r2SCAN+rVV10, from the Fermi surface gives cubic Cs2HgAlBr6 (Fm-3m) a mean plasma frequency of 2.06 eV.

r2SCAN+rVV10, from the Fermi surface predicts that tetragonal HfZrC2 (P4/mmm) has a mean plasma frequency of 3.27 eV.

r2SCAN+rVV10, from the Fermi surface predicts that BaAg6Ge2 (P4/mmm) has a mean plasma frequency of 5.10 eV.

r2SCAN+rVV10, from the Fermi surface predicts that AgSnSe2 (R-3m) has a mean plasma frequency of 4.90 eV.

r2SCAN+rVV10, from the Fermi surface gives Zr2Se3 (C2/m) a mean plasma frequency of 3.77 eV.

r2SCAN, from the Fermi surface gives rhombohedral Sr4Se3 (R-3m) a mean plasma frequency of 1.04 eV.

r2SCAN, from the Fermi surface gives tetragonal TaAu3 (P4/mmm) a mean plasma frequency of 6.56 eV.

r2SCAN, from the Fermi surface gives tetragonal Hf3Sn (I4/mmm) a mean plasma frequency of 3.93 eV.